{"compound": "B32 NaTl", "system": "r2SCAN-relaxed structure", "method": "r2SCAN with spin–orbit coupling", "remark": "the lattice has imaginary phonons at 295 K in one or more functionals", "ρ₀λ product (constant mean free path approximation) [×10⁻¹⁶ Ω m²]": 77.7}